First-principles data

Task: estimate the RPBE result for H2 adsorbate on the Ti-terminated face of bare TiN(111) (coverage 1.08 per nm², intact) (remark: the slab's magnetism is unchecked; at best metastable, as a reacted form is lower in r2SCAN+rVV10).
Answer: min. d(H–Ti), adsorbate H to surface Ti 1.92 angstrom